{"formula": "wurtzite BeO", "case": "F_O", "xc": "DFT (r2SCAN)", "metastable trap level E_t − E_v (+/0) [eV]": 7.44, "metastable acceptor ionization energy (0/-) [eV]": 6.71, "metastable trap level E_t − E_v (-/2-) [eV]": 8.60}
{"formula": "vysotskite (PdS)", "case": "Pd and S on each other's sites, charge: 0", "xc": "DFT (r2SCAN)", "remark": "ends as another defect, in which an exchanged atom lies far from the site that it was given", "energy required to interchange two atoms on nearby lattice sites [eV]": 3.05}
{"formula": "PtSiSr", "sg": "P2₁3", "case": "V_Sr⁰, Sr-rich", "xc": "DFT (r2SCAN)", "ΔE_f [eV]": 3.39}
{"formula": "sulvanite-type Cu₃NbTe₄", "case": "Cu_Nb", "xc": "r2SCAN+rVV10 with HSE06 band edges", "number of unpaired spins in charge state +1": 1, "number of unpaired spins in charge state -2": 2}
{"formula": "N₅Ta₃", "sg": "Cmcm", "case": "Fe_Ta, site 8f at 0 0.13 0.56", "xc": "r2SCAN with HSE06 band edges", "remark": "further charges may be stable", "emission linewidth at 300 K for hole capture by the -2 charge state [eV]": 0.46}
{"formula": "MnS₂(1 0 1) surface", "sg": "Pnnm", "case": "top layer S, then Mn", "xc": "DFT (r2SCAN)", "surface energy per unit area [J/m²]": 0.60}
{"formula": "In7AlP8", "sg": "F-43m", "case": "Mg on Al's site, in the growth that favours it most", "xc": "r2SCAN+rVV10 with HSE06 band edges", "midgap formation energy [eV]": 0.16}
{"formula": "Ba₆O₁₄Ru₃(0001) surface", "sg": "P3", "case": "top layer O, then 3 Ba and, on the other side, top layer 3 O, then Ru", "xc": "DFT (r2SCAN)", "average surface formation energy [J/m²]": 0.44, "half the trace of the mean surface stress tensor (tensile positive) [N/m]": 0.1}
{"formula": "Ni₃O₈Zn₂(1 1 0) surface", "sg": "C2/m", "case": "top layer O, then O and Zn, from the bulk band edges", "xc": "r2SCAN+U", "E_vac − E_VBM [eV]": 7.28}
{"formula": "wurtzite GaN", "sg": "P6₃mc", "case": "nearest-neighbor Li_Ga–Li_Ga pair", "xc": "hybrid DFT (HSE06)", "μ_spin(q = -3) [μB]": 1}
{"formula": "BaZr4(PO4)6", "sg": "R-3", "case": "(10-14) surface, ending in O over Zr2O2, from the bulk band edges", "xc": "hybrid DFT (HSE06)", "electron affinity [eV]": 1.99}
{"formula": "NiRuY₂(1 0 0) surface", "sg": "P4/mmm", "case": "top layer half a plane of NiRu, then 2 Y", "xc": "DFT (r2SCAN)", "surface energy per unit area [J/m²]": 1.83}